{"compound": "LiBiSe2", "space_group": "R-3m", "method": "HSEsol", "calculated Eg [eV]": 1.47}
{"compound": "Rb3Fe2S4", "space_group": "P21/m", "method": "r2SCAN", "volume per atom [A^3/atom]": 28.1}